Calculated properties

compound	space group	theory	DOS at the Fermi level (SOC included) [per eV per atom]
ordered BaMg2Sn1.5Ge0.5	#115	r2SCAN	0.27